At the DD-PBE0 on HSE06 geometries level, a Ga vacancy defect adjacent to Sc on the Ga site in wurtzite GaN (P63mc) (charge -1, spin 1, about Cs symmetry, nucleus: Ga with 4 N at 1.92 to 1.95 Å, 1.92 Å from the atom with the most spin, mean of 2 alike) (remark: the isotropic part lacks core polarization) shows a gallium-69 contact hyperfine constant of -49.3 MHz and a ⁶⁹Ga anisotropic hyperfine parameter b (A∥ = a + 2b) of 0.43 MHz.